Computed values

At the r²SCAN level, TaNb3W2Mo6 (Immm) (at 6 GPa) shows a longest distance from Nb to its first shell of neighbours of 2.774 Å and a change in volume of -2.269 %.